Simulation summary

Q: What does DFT (r2SCAN) give for Ba$_{2}$Sr$_{2}$Ca$_{3}$ (space group P$\bar{1}$, triclinic)?
A: The ⟨q$_{Bader}$⟩(Ba) is 0.33 e, the ⟨q$_{Bader}$⟩(Sr) is 0.33 e and the ⟨q$_{Bader}$⟩(Ca) is -0.45 e.